Calculated properties

According to SevenNet-l3i5+D3(BJ) (machine-learned potential), a two-dimensional crystal of trigonal Mg2SeI2 (P-3m1) (1 layer) has a cleavage energy E_cl of 0.24 J/m².